DFT results

Task: estimate the RPBE ΔSCF on r²SCAN+rVV10 geometries result for a C atom (bonded to 3 H and C; one of 2 alike) of intact adsorbed acetone on bare Cu(111) slab (surface coverage 1.14 nm⁻²).
Answer: EB(C 1s) (EF = 0, calibrated to one experimental line) 285.19 eV

Task: estimate the ωB97M-V//ωB97X-D3(BJ) result for the gas-phase dissociative ionization e⁻ + tBuCl → tBu + Cl⁺ + 2 e⁻ (parent molecule: tert-butyl chloride).
Answer: reaction threshold energy from thermochemistry at 0 K 16.60 eV

Q: What does PBEsol + non-self-consistent spin-orbit coupling on rescaled r²SCAN geometries give for a freestanding (100) thin film (t = 0.44 nm) of cubic CoSi (space group P213, no. 198) (slab of 8 atomic layers ending in Co/Si on each side, both truncated 0.87 Å above the next Co/Si plane, 300 K, current flow along the in-plane <100> axis of higher conductance) (remark: not checked against measurements; the relaxation wasn't fully converged; functionals differ widely on its moments)?
A: The G_ball/W (ΔEF = -0.2 eV) is 2.35 G₀/nm, the G_ball/W (ΔEF = -0.1 eV) is 1.76 G₀/nm, the G_ball/W (ΔEF = +0.1 eV) is 2.09 G₀/nm and the G_ball/W (ΔEF = +0.2 eV) is 2.72 G₀/nm.

Task: estimate the RPBE result for the fcc Rh(111) junction with an B areal density of 3.6 × 10¹⁸ m⁻² between the two Rh leads (stack order bottom → top, close-packed atomic rows parallel, both electrodes aligned) (remark: the same calculation in r2SCAN missed its lab check; an idealized interface).
Answer: W_sep,min 3.52 J/m²

Q: What does LAK on r²SCAN geometries give for an O atom (neighbours In at 2.05 Å (which has 4 O), Zn at 2.12 Å (4 O), Zn at 2.14 Å (5 O), Zn at 2.19 Å (5 O); 2.74 Å from the defect) at an O vacancy (charge 0; the missing O was bonded to 1 In and 3 Zn; nearest metals In at 1.7 Å, Zn at 1.8 Å, Zn at 1.9 Å, Zn at 2.3 Å and Zn at 3.4 Å) in amorphous In-Zn-O with In:Zn = 1:3 (remark: such values missed their lab check; a learned potential made the glass; the sign means little, as η is near 1)?
A: The ¹⁷O quadrupolar coupling constant C_Q is -2.96 MHz and the asymmetry parameter η of the electric field gradient tensor is 0.97.

Task: estimate the HSE06 on r²SCAN+rVV10 geometries result for cubic zinc-blende AlN with 33.3% of the cations substituted by Ga (cell and ions relaxed to zero stress, single Al32Ga16N48 SQS cell) (remark: this method missed its lab check).
Answer: calculated band gap (counting any defect levels) 4.5 eV

Q: What does LAK on r²SCAN geometries give for an O atom (bonded to 2 In and 1 Zn; 3.99 Å from the defect) at an O vacancy (charge +2; the missing O was bonded to 2 Ga and 1 Zn; nearest metals Ga at 2.1 Å, Ga at 2.7 Å, Zn at 2.7 Å, Ga at 3.4 Å and Zn at 3.9 Å) in a-InGaZnO4 cooled at a rate of 270 × 10¹² K/s (remark: such values missed their lab check; a learned potential made the glass; the sign means little, as η is near 1)?
A: The ¹⁷O quadrupolar coupling constant C_Q is -4.02 MHz.

Task: estimate the r²SCAN result for an O atom (bonded to 3 In and 1 Zn; 3.65 Å from the defect) at interstitial H (charge -1; as H on metal; nearest metals Zn at 1.7 Å, In at 1.8 Å, In at 2.4 Å, In at 3.1 Å and Zn at 3.6 Å) in In-Ga-Zn oxide (amorphous, 2:1:2 metal atomic ratio) (remark: not checked against measurements; a learned potential made the glass; usually not the lowest form at this charge; without the cell's charged background, about 0.2 eV higher per unit of positive charge; with the core hole its sign may differ).
Answer: initial-state oxygen 1s core-electron binding energy minus its mean value in the film without defects 0.42 eV and change in the atom's initial-state O 1s binding energy on introducing the defect -0.08 eV

Task: estimate the harmonic transition-state theory on RPBE//rev-vdW-DF2 result for the bond scission of adsorbed CHCHCHCHCHC that gives CHCHCCHCHC* and H* on cobalt (0001).
Answer: log10 of the forward rate coefficient in s⁻¹ at 200 °C 6.8, log10 of the forward rate coefficient in s⁻¹ at 300 °C 8.0, log10 of the forward rate coefficient in s⁻¹ at 400 °C 8.9 and log10 of the reverse rate constant in s⁻¹ at 300 °C, per site at unit coverages 8.0

Q: What does HSE06 on r²SCAN geometries give for an O atom (bonded to 1 In, 2 Ga and 1 Zn at 1.96 to 2.40 Å) in In-Ga-Zn oxide (amorphous, 4:2:3 metal atomic ratio) (defect-free quenched configuration #5) (remark: such values missed their lab check; a learned potential made the glass)?
A: The ¹⁷O quadrupolar coupling constant C_Q is -2.24 MHz.

Q: What does GGA-PBEsol give for the band of the Si-H stretch of SiH bonded to two Cl and Ge (one mode per cell) at the reacting site after the step SiH2Cl2(g) → SiHCl2* + H* (at two bonded surface atoms (bare Ge and bare Ge)) on Ge(110) covered with hydrogen except at the reacting site (1.4 nm² per periodic cell) (remark: the product may have lower forms)?
A: The average length of the stretching bonds is 1.494 Å.

Q: What does GGA-PBEsol give for the MnP-type NiSi(010) / rock-salt TiN(001) junction (written bottom/top, 5:16 surface unit cells matched, mismatch strain up to 2.4%, each crystal twisted by 3° from the previous one (close-packed rows)) (remark: the same calculation in r2SCAN missed its lab check; an idealized interface; a lower structure may exist)?
A: The adhesion energy of TiN on NiSi is 1.39 J/m².

Q: What does r²SCAN give for polar Pca2₁ ZrO2 containing Nd on 6.25% of cation sites together with compensating O-site vacancies on 1.56% of O sites (cell and ions relaxed to zero stress, single Zr30Nd2O63 SQS cell, single-domain state, 1 along the long axis, 3 along P measured from the fluorite phase) (remark: not checked against measurements)?
A: The piezoelectric modulus e33 is -1.51 C/m², the piezoelectric modulus e31 is -1.79 C/m², the piezoelectric modulus e32 is -1.89 C/m², the piezoelectric modulus e15 is -0.31 C/m² and the piezoelectric modulus e24 is 0.69 C/m².

Task: estimate the rev-vdW-DF2 result for cyclic CCH(O)CH2CH2CHCH adsorbed on the Ru(10-11) surface.
Answer: shortest O–Ru bond length between adsorbate and surface 2.09 Å, shortest C–Ru bond length between adsorbate and surface 2.06 Å, shortest H–Ru bond length between adsorbate and surface 1.90 Å, oxygen–carbon bond length in the adsorbate 1.45 Å, maximum C-C bond length within the adsorbate 1.54 Å and carbon–hydrogen bond length in the adsorbate 1.15 Å

Task: estimate the transition-state theory on r²SCAN+rVV10 result for HfCl4 adsorbed on H/Si(100)-(2×1) at one H per dimer atom (in-plane cell area 1.18 nm²) (remark: not checked against measurements).
Answer: Arrhenius desorption activation energy of the intact molecule at 250 °C 0.35 eV, log10 of the prefactor of molecular desorption in s⁻¹ at 250 °C 16.2, log10[k_des,mol (s⁻¹)] at 150 °C 12.1 and log10[k_des,mol (s⁻¹)] at 250 °C 12.9

Q: What does rev-vdW-DF2 give for the CHCHCCHCH adsorbate on the Si termination of HfSi(210) (axis convention b < c < a)?
A: The shortest C–Hf bond length between adsorbate and surface is 2.18 Å, the shortest C–Si bond length between adsorbate and surface is 1.90 Å, the longest C-H bond length in the adsorbate is 1.13 Å and the maximum C-C bond length within the adsorbate is 1.43 Å.

Q: What does r²SCAN+rVV10 give for Ca-Zr co-doped wurtzite AlN with 8.33% Ca and 8.33% Zr on the cation sites ((0001) film, +1% biaxial strain, one Al40Ca4Zr4N48 SQS)?
A: The volume per cation is 22.74 Å^3, the axial ratio is 1.546, the mean u parameter is 0.3903 and the (σxx + σyy)/2 with z along the plane normal, tensile positive is 3.6 GPa.

Task: estimate the HSE06 on r²SCAN+rVV10 geometries result for polar orthorhombic (Pca21) Hf0.5Zr0.5O2 with Te on 12.5% of the cation sites (zero external stress, one special quasi-random Hf14Zr14Te4O64 cell, domain-wall-free switching with interchange of the spacer and polar layers) (remark: another path to the same state is lower).
Answer: calculated band gap (at the transition state) 4.2 eV

Q: What does transition-state theory on ωB97M(2)//PBE0-D3(BJ) give for the gas-phase reaction BiH2(OiPr) → BiH3 + Me2CO (remark: not checked against measurements)?
A: The lg(k∞/s⁻¹) at T = 200 °C is -9.1, the lg(k∞/s⁻¹) at T = 300 °C is -5.2 and the lg(k∞/s⁻¹) at T = 400 °C is -2.5.

Task: estimate the B2GP-PLYP-D3(BJ)//ωB97X-D3(BJ) result for the SnF⁻ + F dissociation channel of electron attachment to an isolated SnF2 molecule (remark: not checked against measurements).
Answer: reaction threshold energy from thermochemistry at 0 K 4.16 eV

Q: What does ωB97M-V//ωB97X-D3(BJ) give for gaseous GaCl2(NMe3) (name: dichloro(trimethylamine)gallium)?
A: The Ga 4s character of the orbital vacated on vertical ionization is 35 %, the Cl 3p character of the orbital vacated on vertical ionization is 25 %, the Ga 4p character of the orbital vacated on vertical ionization is 24 %, the N 2p character of the orbital vacated on vertical ionization is 5 %, the fraction of the vertically ionized orbital outside the occupied free-atom shells is 7 % and the rms radius of the orbital vacated by ionization without geometry relaxation is 1.9 Å.

Q: What does r²SCAN-D4//PBE0-D3(BJ) give for the gas-phase reaction Al(C2H5)2(hfac) → Al(C2H5)2 + hfac (hfac: hexafluoroacetylacetonate) (remark: not checked against measurements)?
A: The reaction enthalpy ΔrH at T = 298 K is 573.8 kJ mol⁻¹.

Task: estimate the optB86b-vdW on r²SCAN geometries result for vacancy-mediated migration of molybdenum in hexagonal Os (space group P63/mmc, no. 194) (replacing osmium, with an osmium-site vacancy as its partner) (remark: the same calculation in r2SCAN missed its lab check on differences between solutes).
Answer: Ea for diffusion, equilibrium cv 6.41 eV and Q at fixed vacancy concentration 3.10 eV

Q: What does PBEsol on HSE06 geometries give for Ti_i in GaN (charge +3, spin 1/2, about Cs symmetry, nucleus: Ga with 4 N at 1.84 to 2.04 Å and 1 Ti at 2.51 Å, 2.51 Å from the atom with the most spin, mean of 2 alike)?
A: The e²qQ/h for ⁶⁹Ga is -49.6 MHz and the integrated spin magnetization in the atom's Voronoi volume is 0.008 electrons.

Task: estimate the RPBE on r²SCAN geometries result for Si on Mo's site at the stacking fault on (110) in MoSi2 (space group I4/mmm) (with a shift of 1/4[1-11]) (remark: not checked against measurements; the reference site may not be converged).
Answer: segregation energy at the site closest to the fault plane (negative = bound) -0.503 eV

Q: What does RPBE on r²SCAN+rVV10 geometries give for one Ta atom on free-standing monolayer 1H-WS2 with one S vacancy in the upper face (remark: the same calculation in r2SCAN+rVV10 missed its lab check)?
A: The −ΔE_ads at the most stable site, relative to the free atom is 4.91 eV, the transition-state energy relative to the isolated atom, for passage through the sheet is -1.06 eV, the energy relative to an adatom on the pristine sheet at its deepest site is -3.36 eV and the energy change from an adatom on the pristine sheet to the transition state for crossing the sheet is 0.49 eV.

Q: What does r²SCAN+rVV10 give for butylphosphonic acid adsorbed on amorphous TiO2 surface bearing 4.1 OH groups per nm² (in-plane cell area 1.46 nm²) (remark: one patch of a glass that a learned potential made)?
A: The adsorption-induced dipole moment per cell, positive if its positive end points away from the surface is 0.20 e Å, the ZPE correction to E_ads is 0.09 eV and the harmonic adsorption entropy at 250 °C and 1 bar is -250 J/(mol K).

Q: What does HSE give for orthorhombic LuNiGe (space group Pnma, no. 62) (crystal structure from r2SCAN, cell edges b, a, c in order of increasing length)?
A: The areal ballistic conductance for transport normal to the (001) plane is 0.358 ×10¹⁵ S/m², the areal ballistic conductance for transport normal to the (100) plane is 0.442 ×10¹⁵ S/m², the areal ballistic conductance for transport normal to the (010) plane is 0.608 ×10¹⁵ S/m², the areal ballistic conductance for transport normal to the (110) plane is 0.559 ×10¹⁵ S/m², the areal ballistic conductance for transport normal to the (101) plane is 0.411 ×10¹⁵ S/m² and the areal ballistic conductance for transport normal to the (011) plane is 0.564 ×10¹⁵ S/m².

Task: estimate the scalar-relativistic ωB97M-V result for the argon–bismuth neutral-atom pair in isolation (lowest electronic state found, relative to the separated-atom limit) (remark: not checked against measurements; lacks spin-orbit coupling, which matters here).
Answer: energy relative to the separated atoms at R = 1 Å 193.8 eV, energy relative to the separated atoms at R = 1.1 Å 132.4 eV, energy relative to the separated atoms at R = 1.2 Å 91.67 eV, energy relative to the separated atoms at R = 1.3 Å 63.79 eV, energy relative to the separated atoms at R = 1.4 Å 44.45 eV and energy relative to the separated atoms at R = 1.5 Å 31.00 eV

Task: estimate the HSE06 on r²SCAN+rVV10 geometries result for Sc-substituted wurtzite GaN (41.7% cation-site substitution) ((0001) film, +2% biaxial strain, one Ga28Sc20N48 SQS) (remark: this method missed its lab check).
Answer: calculated band gap (counting any defect levels) 3.5 eV

Task: estimate the DD-RSH-CAM result for Gd on Ga's site in α-Ga2O3 (space group R-3c).
Answer: ZPL energy for electron capture by the +1 charge state 4.37 eV, reorganisation energy λ for electron capture by a centre of charge +1 1.61 eV, mean phonon energy Eph for capture of an electron by the +1 charge state 54 meV, Huang–Rhys factor S (lower bound, electron capture, q = +1) 29.8, classical NMP barrier (e⁻ capture, initial charge state +1) 1.17 eV and vertical emission energy for radiative electron capture by the +1 state 2.75 eV

Task: estimate the HSE06-D3(BJ)//r²SCAN+rVV10 result for butanethiol adsorbed on chlorinated monoclinic HfO2(-111) slab with a terminal Cl density of 2.3 nm⁻² and a bridging Cl density of 6.9 nm⁻² (in-plane cell area 1.31 nm²) (remark: not checked against measurements; includes the strain of a crowded layer).
Answer: molecular adsorption energy (negative if bound) -0.65 eV